Computed values

DFT-HSE06 run on monoclinic KAgInCl6 (100) (space group C2), thickness t = 3.5 Å finished: electron work function = 6.6 eV
WC run on trigonal BaSr (10-10) (space group P-3m1), thickness t = 14.7 Å finished: electron work function = 2.4 eV
DFT-PBEsol run on Pt2Ga2Al (space group P-3m1), (10-10) surface, 11.0 Å film finished: electron work function = 4.9 eV
DFT-r2SCAN run on orthorhombic SrMgGe (100) (space group Pnma), thickness t = 11.6 Å finished: electron work function = 4.2 eV